Computed values

Task: estimate the r²SCAN result for AuAgIn₄ (#123).
Answer: density of states within about 0.2 eV of the Fermi level 0.341 states/eV per atom

Q: What does HLE17 give for HfZrPt2AlBi (I-4)?
A: The calculated band gap is 0.7 eV.

Q: What does r²SCAN give for Pb substituting for Mo in Ta3Mo2 (I4/mmm) (1 in 10)?
A: The lattice constant a is 3.246 Å, the lattice constant c is 16.35 Å, the mean distance from the doped site to its 8 nearest neighbours is 2.903 Å and the change in volume per atom is 2.014 %.

Q: What does PBEsol give for the In₃Ga₂Sn₂(100) surface (#12) (10.2 Å film)?
A: The work function is 4.0 eV.

Task: estimate the HSE06 result for the AuAl₈(100) surface (#139) (8.5 Å film) (remark: doubtful).
Answer: density of states within about 0.2 eV of the Fermi level 0.296 states/eV per atom

Task: estimate the r²SCAN result for a (100)-oriented surface of okayamalite (Ca₂B₂SiO₇) (10.6 Å film).
Answer: surface energy 1.0 J/m²

Task: estimate the HISS result for a gold atom occupying a rhodium lattice site in ScHfRhCo (#216) (1 in 8).
Answer: density of states within about 0.4 eV of the Fermi level 0.267 states/eV per atom, spin polarisation near the Fermi level 70.73 %, net spin moment of the cell 10.04 μB and largest spin moment on one atom 1.804 μB

Task: estimate the r²SCAN result for a neutral oxygen interstitial defect in TaW₃MoN₅ (#156) (40-atom cell, from the pure elements).
Answer: defect formation energy 3.8 eV

Q: What does r2SCAN+rVV10 give for a chlorine atom occupying an oxygen lattice site (next to 2 Mn and 1 Pd) in a sheet of MnPdO₄ (1 in 24) (remark: not the ground state; doubtful)?
A: The ionization potential is 6.4 eV.

Task: estimate the HSE06 result for Ca2Pd3Ga (R-3m).
Answer: density of states within about 0.4 eV of the Fermi level 0.324 states/eV per atom

Task: estimate the HSE06 result for a neutral Ru vacancy (next to 3 In and 6 La) in LaRuIn (P31m) (27-atom cell).
Answer: density of states within about 0.4 eV of the Fermi level 0.617 states/eV per atom

Q: What does PET-OMat-S (machine-learned potential) give for Co₂NiPtCu₆ (#6)?
A: The bulk modulus is 167 GPa.

Task: estimate the rev-vdW-DF2 result for Sb₂SSeTe (#12).
Answer: energy of formation -0.3 eV per atom

Task: estimate the PBEsol result for BaLaNO (#29).
Answer: hole mass (harmonic mean over directions) 1.601 m_e, shear modulus (Hill average) 12.69 GPa, Young's modulus (Hill average) 35.54 GPa, Poisson's ratio (Hill average) 0.400 and longitudinal speed of sound in a polycrystal 3.706 km/s

Task: estimate the HSE12 result for the InAl₂BAs₄(11-20) surface (#160) (9.8 Å film).
Answer: calculated band gap 1.2 eV

Task: estimate the PBEsol result for La₂YLuO₄Te₂ (#38).
Answer: longitudinal speed of sound in a polycrystal 4.165 km/s, transverse speed of sound in a polycrystal 2.156 km/s and elastic Debye temperature 265.4 K

Q: What does PBEsol give for a neutral Cu interstitial in Na6OTe2 (P-3m1) (27-atom cell)?
A: The net spin moment of the cell is 0.926 μB and the largest spin moment on one atom is 0.015 μB.

Q: What does r2SCAN+SOC give for a neutral carbon interstitial defect in Zr₃TaS₈ (#166) (24-atom cell)?
A: The density of states within about 0.4 eV of the Fermi level is 0.256 states/eV per atom.

Q: What does HSE06 give for Sr₂Rh₄AgSn₃ (#115)?
A: The density of states within about 0.4 eV of the Fermi level is 0.326 states/eV per atom.

Task: estimate the optPBE-vdW result for CoNi₂Cu₂Al₅ (#99) (remark: doubtful: it includes the strain energy of another functional's geometry).
Answer: energy of formation -0.4 eV per atom

Task: estimate the HSE06 result for the Co₂PtNi₂Al₅(110) surface (#123) (4.0 Å film).
Answer: work function 4.8 eV

Q: What does PBEsol give for As substituting for Al in Ta2AlC MAX phase (P63/mmc) (1 in 8)?
A: The density of states within about 0.4 eV of the Fermi level is 0.373 states/eV per atom.

Task: estimate the PBEsol result for a neutral scandium vacancy defect (next to 2 C and 1 N) in Sc₄CN (#12) (36-atom cell).
Answer: density of states within about 0.4 eV of the Fermi level 0.747 states/eV per atom

Task: estimate the r²SCAN result for a neutral yttrium antisite on the palladium site (11-fold site) in LaYPd₄Al₂ (#187) (32-atom cell).
Answer: mean outward shift of the defect site's first shell of neighbours 0.109 Å and largest shift of a host atom 0.328 Å